Calculated properties

Compound; Functional; Remark; Result
melt-quenched amorphous AlSiOxNy (Al:Si = 51:49, O:N = 78:22); r2SCAN+rVV10; a learned potential made the glass; "dens. 2.881 g/cm³; elastic modulus 136.322 GPa; mean cationic coordination number ⟨CN⟩ 4.171; mean bond length 1.747 angstrom; formation energy per atom -2.599 eV per atom"
amorphous Hf53Y47 oxynitride with 10% N; r2SCAN+rVV10; "a learned potential made the glass; this method failed its lab check; its conductivities tend to be low"; 600 K thermal conductivity by the Allen-Feldman (AF) method 0.948 W m⁻¹ K⁻¹